DFT results

| Crystal | Space group | Case | Method | Remark | Result |
|---|---|---|---|---|---|
| ordered CdSe0.25S0.75 | I-42m | temperature: 300, grain: 50 | r2SCAN | - | lattice thermal conductivity along the most conductive direction at 300 K (BTE, r2SCAN) 8.66 W m-1 K-1; isotopically pure average lattice thermal conductivity at 300 K (r2SCAN, BTE) 8.81 W m-1 K-1; four-phonon (4ph) share of scattering among the phonons responsible for heat transport at 300 K from the Peierls–Boltzmann equation in r2SCAN 32.8 %; Λ50 at 300 K (phonon BTE, r2SCAN) 224.0 nm; aa component of the lattice thermal conductivity tensor at 300 K (BTE with r2SCAN force constants) 8.62 W m-1 K-1; r2SCAN lattice thermal conductivity κL in the b direction at 300 K from the phonon Boltzmann equation 8.62 W m-1 K-1 |
| CoVSi | Pnma | gap: own | Meep, on r2SCAN | - | mask-induced best-focus difference between two pitches 5.9 nm; photomask dense-line image contrast 96.1 % |
| Ga19P7Se13 | Cm | - | a fit to the RPA's screening (on r2SCAN's bands) | - | inverse screening radius 1.20 Å⁻¹ |
| BeB38As38Te | P3 | (11-20) surface | r2SCAN | may be polar | surface energy 1.7 J/m^2 |